Calculated properties

Y2IrIn [No. 123], Hg-for-In substitution, 1 in every 8 substituted by hybrid DFT (HSE06) → electronic density of states near the Fermi level (within about 0.4 eV) 0.452 states/eV per atom
Mo2NiAl5 [No. 123] by MS-B86bl → electronic density of states near the Fermi level (within about 0.4 eV) 0.640 states/eV per atom
La4RuSn [No. 15], Ca-for-La substitution (next to 8 La, 2 Ru and 2 Sn), 1 in every 16 substituted by hybrid DFT (HSE06) (remark: doubtful: the cells may differ in a second way, such as a distortion that only some of them made, so their differences needn't come from the stated change) → electronic density of states near the Fermi level (within about 0.4 eV) 0.708 states/eV per atom
Nb5Se4 [No. 87], N-for-Se substitution, 1 in every 12 substituted by OFR2 → electronic density of states near the Fermi level (within about 0.4 eV) 0.529 states/eV per atom
Zr2TiGa2 [No. 12] by vdW-DF-cx → electronic density of states near the Fermi level (within about 0.4 eV) 0.939 states/eV per atom
Sr2Mg3GaSn4 [P-4m2] by HISS → electronic density of states near the Fermi level (within about 0.4 eV) 0.201 states/eV per atom
SrMg2InGe [No. 107] by hybrid DFT (HSE06) → electronic density of states near the Fermi level (within about 0.4 eV) 0.227 states/eV per atom
Ti6CuSe2 [No. 189] by SG4 → electronic density of states near the Fermi level (within about 0.4 eV) 0.769 states/eV per atom
Nb9Te4Se2 [No. 12] by r2SCAN+D3(BJ) (remark: doubtful: the average over energy may be far from the value at the Fermi level itself, and can even change the other way) → electronic density of states near the Fermi level (within about 0.4 eV) 0.517 states/eV per atom
CuIn2S2Se2 [C2], Br substituting for Se, 1 in 10 by DFT-PBEsol → electronic density of states near the Fermi level (within about 0.4 eV) 0.553 states/eV per atom
ordered W0.75Mo0.25Mn2 [No. 156], neutral W-on-Mn antisite (site 1 of 4), 36-atom supercell by DFT (r2SCAN) → electronic density of states near the Fermi level (within about 0.4 eV) 1.199 states/eV per atom
Fe2AlSi [No. 221], neutral Fe vacancy, 32-atom supercell by vdW-DF2 → electronic density of states near the Fermi level (within about 0.4 eV) 0.616 states/eV per atom, electron spin polarization in an energy window around E_F -28.21 %, net spin magnetization integrated over the cell 3.756 μB, maximum local spin moment 1.601 μB
Ni3Au2CuSn6 [No. 162], neutral Ni-on-Au antisite, 36-atom supercell by hybrid DFT (HSE06) → electronic density of states near the Fermi level (within about 0.4 eV) 0.337 states/eV per atom
MnW3Fe2B4 [No. 38] by PBEsol+SOC → electronic density of states near the Fermi level (within about 0.4 eV) 0.613 states/eV per atom, maximum local spin moment 1.862 μB, maximum on-site orbital magnetic moment (absolute value) 0.075 μB, mixing enthalpy with respect to P4/mbm Mn2FeB2 and P4/mbm W2FeB2 6.305 meV per atom
WTiMo2S8 [No. 156] by rVV10 → electronic density of states near the Fermi level (within about 0.4 eV) 0.165 states/eV per atom
CaNd2Ni4Ga2 [No. 12] by DFT (r2SCAN) → electronic density of states near the Fermi level (within about 0.4 eV) 0.827 states/eV per atom, electron spin polarization in an energy window around E_F 33.76 %, maximum local spin moment 2.872 μB
In5AlAs6 [No. 2], neutral interstitial Al, 36-atom supercell by DFT (r2SCAN) → electronic density of states near the Fermi level (within about 0.4 eV) 0.373 states/eV per atom
CaPd6Cu6 [No. 12], neutral Pd vacancy (site 2 of 3), 26-atom supercell by SG4 → electronic density of states near the Fermi level (within about 0.4 eV) 0.394 states/eV per atom
Ti3Nb2Al2C3 [No. 166], neutral N interstitial, 40-atom supercell by rMS-RPBEl → electronic density of states near the Fermi level (within about 0.4 eV) 0.384 states/eV per atom
TiHfTaSe6 [No. 156], neutral Se vacancy (site 4 of 6), 36-atom supercell by DFT (r2SCAN) → electronic density of states near the Fermi level (within about 0.4 eV) 0.282 states/eV per atom
Fe11Si5 [No. 221], Pt-for-Fe substitution (next to 3 Fe and 5 Si), 1 in every 22 substituted by OFR2 → electronic density of states near the Fermi level (within about 0.4 eV) 0.762 states/eV per atom, electron spin polarization in an energy window around E_F 19.89 %, net spin magnetization integrated over the cell 28.59 μB, maximum local spin moment 2.721 μB
Zr3PtNiAuZn3 [No. 143], neutral Au-on-Zn antisite, 27-atom supercell by hybrid DFT (HSE06) → electronic density of states near the Fermi level (within about 0.4 eV) 0.493 states/eV per atom
D024 TiPd3 [P63/mmc], W substituting for Pd (site 2 of 2), 1 in 36 by DFT (r2SCAN) (remark: doubtful: the average over energy may be far from the value at the Fermi level itself, and can even change the other way) → electronic density of states near the Fermi level (within about 0.4 eV) 0.414 states/eV per atom
Zr15C10N2O3 [No. 2], well-separated dopants by r2SCAN+SOC → electronic density of states near the Fermi level (within about 0.4 eV) 0.285 states/eV per atom
ordered Mg1.75Cd0.25Rh [No. 12], near configuration by rMS-RPBEl → electronic density of states near the Fermi level (within about 0.4 eV) 0.398 states/eV per atom
Ta5Al6 [No. 65] by DFT (r2SCAN) → electronic density of states near the Fermi level (within about 0.4 eV) 0.478 states/eV per atom
Sc5Si2Te [No. 69] by DFT (r2SCAN) → electronic density of states near the Fermi level (within about 0.4 eV) 1.131 states/eV per atom
In5N3P2 [Cm], Sn substituting for In (site 3 of 5), 1 in 15 by hybrid DFT (HSE06) → electronic density of states near the Fermi level (within about 0.4 eV) 0.058 states/eV per atom
CaCu7O12 [No. 204], neutral N interstitial, 40-atom supercell by DFT-PBEsol → electronic density of states near the Fermi level (within about 0.4 eV) 0.476 states/eV per atom
LaRh2P2 [No. 129], neutral La vacancy, 40-atom supercell by SCAN → electronic density of states near the Fermi level (within about 0.4 eV) 0.539 states/eV per atom
TiAgCuAl9 [No. 99] by TM → electronic density of states near the Fermi level (within about 0.4 eV) 0.412 states/eV per atom
La2Pd4Sb3As [No. 115], neutral Pd vacancy (site 2 of 3), 30-atom supercell by BEEF-vdW → electronic density of states near the Fermi level (within about 0.4 eV) 0.446 states/eV per atom